Simulation summary

Calculations on YRhSi (space group No. 14) with DFT (r2SCAN) yield an absorptive part ε_2 of the interband dielectric function averaged from 800 to 2500 nm of 27.

With DFT (r2SCAN), we obtain for YbCoH4 (space group No. 63) a volume magnetization μ_0M of 0.24 T and a P(E_F) of 100 %.

With DFT (r2SCAN), we obtain for SrPd2Ge (space group P63/mmc) a shortest Pd–Ge bond length of 2.57 angstrom and a shortest Sr–Pd bond length of 3.15 angstrom.

With DFT (r2SCAN), we obtain for Mn2Ru3Ga (space group No. 65) an E_form of -0.23 eV per atom.